rev-vdW-DF2 predicts that CH3C(CH2)CH3 adsorbed on the Ru(0001) surface has a ΔZPE_ads of -0.06 eV, a Bader charge on the adsorbate (net) of -0.28 e, a Δφ on adsorption at 1.02 nm² per adsorbate of -0.80 eV and an ω_max of the adsorbate (harmonic) of 2981 1/cm.